Calculated properties

Task: estimate the DD-PBE0 on HSE06 geometries result for W on the Al site (W_Al) in wurtzite AlN (P6₃mc) (charge 0, spin 3/2, about Cs symmetry, nucleus: Al with 4 N at 1.88 to 1.90 Å, 3.2 Å from the atom with the most spin) (remark: the ground state is unsure; the isotropic part lacks core polarization).
Answer: isotropic hyperfine parameter a for ²⁷Al 7.00 MHz and ²⁷Al anisotropic hyperfine constant b (A∥ = a + 2b) 0.45 MHz